First-principles data

We ran r2SCAN+rVV10 on tBuOH adsorbed on bare monoclinic HfO2(-111) (coverage 0.76 × 10¹⁴ cm⁻², molecular state) (remark: at best metastable, as a reacted form is lower in r2SCAN+rVV10) and found that its shortest bond from adsorbate O to surface Hf is 2.20 Å, its shortest hydrogen bond (O-H···O, from the adsorbate's H to the acceptor) is 1.50 Å, its largest change in O-H bond length on adsorption is 0.083 Å and its largest change in C-O bond length on adsorption is 0.016 Å.